First-principles data

Calculations on the (100) C2La3Si2 surface (I4/mmm) (7.6 Å thick film) with r²SCAN yield a mean distance to the nearest neighbour of 2.176 Å, a distance between the film's outermost nuclei of 5.865 Å and a shortest distance between two atoms of 1.742 Å. Calculations on the (001) BeLiN surface (P2_1/c) (11.8 Å thick film) with HSE yield a mean distance to the nearest neighbour of 1.710 Å, a distance between the film's outermost nuclei of 11.49 Å and a shortest distance between two atoms of 1.482 Å. With GGA-PBEsol, we obtain for a (001) film of Sb2ScY (≈8-Å-thick layer, film plane {110} in the underlying cubic frame, outermost Sb exchanged for P) a mean distance to the nearest neighbour of 2.735 Å, a height between the outermost atoms of 5.776 Å and a distance from a replaced site to the nearest atom of the rest of the film of 2.588 Å. Calculations on the (001) Bi4Ti surface (C2/c) (9.0 Å thick film) with r²SCAN yield a mean distance to the nearest neighbour of 2.861 Å, a distance between the film's outermost nuclei of 8.457 Å and a shortest distance between two atoms of 2.757 Å. With GGA-PBEsol, we obtain for the (110) CuIrS2 surface (P2_1/m) (12.2 Å thick film) a mean distance to the nearest neighbour of 2.245 Å, a distance between the film's outermost nuclei of 10.26 Å and a shortest distance between two atoms of 2.168 Å. Calculations on the (010) CuS2Se3Y6 surface (C2/m) (5.9 Å thick film) with r²SCAN yield a mean distance to the nearest neighbour of 2.737 Å, a distance between the film's outermost nuclei of 4.276 Å and a shortest distance between two atoms of 2.616 Å. Calculations on the (11-20) surface of delafossite PdCoO2 (R-3m) (5.6 Å film) with GGA-PBEsol yield a mean distance to the nearest neighbour of 1.871 Å, a distance between the film's outermost nuclei of 4.228 Å and a shortest distance between two atoms of 1.804 Å. With HSE, we obtain for the (11-20) Hg2MgTe5Zn2 surface (R3m) (6.7 Å thick film) a mean distance to the nearest neighbour of 2.683 Å, a distance between the film's outermost nuclei of 5.090 Å and a shortest distance between two atoms of 2.596 Å. With HSE, we obtain for the (10-11) HfMgO3 surface (R-3) (4.4 Å thick film) a mean distance to the nearest neighbour of 1.968 Å, a distance between the film's outermost nuclei of 2.926 Å and a shortest distance between two atoms of 1.930 Å. With r2SCAN+D3(BJ), we obtain for a sheet of AsSn (R3m) (1-layer) a mean distance to the nearest neighbour of 2.628 Å, a height between the outermost atoms of 5.287 Å and a lattice constant a of 4.029 Å. Calculations on the (110) surface of La3AuZn2 (P4/mmm) (5.3 Å film) with r²SCAN yield a mean distance to the nearest neighbour of 3.023 Å, a distance between the film's outermost nuclei of 3.152 Å and a shortest distance between two atoms of 3.006 Å. With r²SCAN, we obtain for the (101) Ni8V surface (I4/mmm) (9.4 Å thick film) (remark: doubtful) a mean distance to the nearest neighbour of 2.411 Å, a distance between the film's outermost nuclei of 8.245 Å and a shortest distance between two atoms of 2.386 Å. With GGA-PBEsol, we obtain for a (11-20) film of CaNbB4 (about 8 Å thick, with Mg for the outermost Ca) a mean distance to the nearest neighbour of 1.978 Å, a height between the outermost atoms of 6.704 Å and a distance from a replaced site to the nearest atom of the rest of the film of 2.783 Å. With r²SCAN, we obtain for the (100) SbVZr surface (I4/mmm) (8.0 Å thick film) a mean distance to the nearest neighbour of 2.735 Å, a distance between the film's outermost nuclei of 6.653 Å and a shortest distance between two atoms of 2.552 Å. Calculations on the (010) Pt5Rh6Ta surface (Cmmm) (11.6 Å thick film) with r²SCAN yield a mean distance to the nearest neighbour of 2.668 Å, a distance between the film's outermost nuclei of 9.600 Å and a shortest distance between two atoms of 2.628 Å. Calculations on the (0001) AgCu2 surface (P3_112) (13.0 Å thick film) with r²SCAN yield a mean distance to the nearest neighbour of 2.582 Å, a distance between the film's outermost nuclei of 11.13 Å and a shortest distance between two atoms of 2.535 Å. Calculations on the (001) GeNbPt surface (Pnma) (11.2 Å thick film) with r²SCAN yield a mean distance to the nearest neighbour of 2.548 Å, a distance between the film's outermost nuclei of 10.05 Å and a shortest distance between two atoms of 2.447 Å. With r²SCAN, we obtain for the (11-20) LaPPd surface (P6_3/mmc) (4.2 Å thick film) a mean distance to the nearest neighbour of 2.579 Å, a distance between the film's outermost nuclei of 2.102 Å and a shortest distance between two atoms of 2.406 Å. Calculations on a sheet of Mo3Se4Te4W (Cm) (2-layer slab) with HSE06+D3 yield a mean distance to the nearest neighbour of 2.577 Å, a height between the outermost atoms of 10.28 Å and a mean spacing of the layers of 6.813 Å. Calculations on the (010) SZr3 surface (Cmcm) (15.0 Å thick film) with r²SCAN yield a mean distance to the nearest neighbour of 2.711 Å, a distance between the film's outermost nuclei of 13.76 Å and a shortest distance between two atoms of 2.659 Å. With r²SCAN, we obtain for the (100) surface of NbNiAs (Pnma) (9.4 Å film) a mean distance to the nearest neighbour of 2.424 Å, a distance between the film's outermost nuclei of 9.174 Å and a shortest distance between two atoms of 2.241 Å. Calculations on the (11-20) MgTe4Zn3 surface (P3m1) (10.8 Å thick film) with HSE yield a mean distance to the nearest neighbour of 2.640 Å, a distance between the film's outermost nuclei of 9.483 Å and a shortest distance between two atoms of 2.576 Å. With r²SCAN, we obtain for the (110) surface of MgScCuZn (F-43m) (9.0 Å film) a mean distance to the nearest neighbour of 2.686 Å, a distance between the film's outermost nuclei of 7.102 Å and a shortest distance between two atoms of 2.629 Å. Calculations on the (100) surface of BaPd2SnSb (P4/nmm) (4.7 Å film) with r²SCAN yield a mean distance to the nearest neighbour of 2.755 Å, a distance between the film's outermost nuclei of 2.866 Å and a shortest distance between two atoms of 2.659 Å. Calculations on the (100) Ag2SnZn2 surface (P4/mbm) (11.8 Å thick film) with GGA-PBEsol yield a mean distance to the nearest neighbour of 2.687 Å, a distance between the film's outermost nuclei of 9.372 Å and a shortest distance between two atoms of 2.454 Å. Calculations on the (0001) AuPt2 surface (P-3m1) (20.9 Å thick film) with r²SCAN yield a mean distance to the nearest neighbour of 2.803 Å, a distance between the film's outermost nuclei of 18.80 Å and a shortest distance between two atoms of 2.802 Å. With r²SCAN, we obtain for the (11-20) As2Ga2In3Sb3 surface (R3m) (6.6 Å thick film) a mean distance to the nearest neighbour of 2.605 Å, a distance between the film's outermost nuclei of 5.234 Å and a shortest distance between two atoms of 2.414 Å. With r²SCAN, we obtain for the (110) Ag5Sc4Zr surface (P4/mmm) (4.7 Å thick film) a mean distance to the nearest neighbour of 2.792 Å, a distance between the film's outermost nuclei of 2.485 Å and a shortest distance between two atoms of 2.782 Å. With r²SCAN, we obtain for the (110) CuMg4O5 surface (I4/mmm) (8.4 Å thick film) a mean distance to the nearest neighbour of 2.064 Å, a distance between the film's outermost nuclei of 6.493 Å and a shortest distance between two atoms of 2.001 Å. With r²SCAN, we obtain for the (001) C2CrSc2 surface (C2/m) (16.5 Å thick film) a mean distance to the nearest neighbour of 1.985 Å, a distance between the film's outermost nuclei of 15.33 Å and a shortest distance between two atoms of 1.769 Å. Calculations on a (11-20) film of AsBaGe (around 9 angstroms thick, outermost arsenic swapped out for aluminum) with GGA-PBEsol yield a mean distance to the nearest neighbour of 2.823 Å, a height between the outermost atoms of 6.821 Å and a distance from a replaced site to the nearest atom of the rest of the film of 2.528 Å. With r²SCAN, we obtain for the (101) Al4V2Y surface (I4/mmm) (12.3 Å thick film) a mean distance to the nearest neighbour of 2.608 Å, a distance between the film's outermost nuclei of 10.68 Å and a shortest distance between two atoms of 2.303 Å.